DFT results

compound & symmetry & case & method & total magnetic moment per atom [μ_B/atom] \\
\hline
As₂Cr₃O₂Sr₂ & I4/mmm, No. 139 & AFM, alternating (100) planes & r2SCAN meta-GGA & 0.00 \\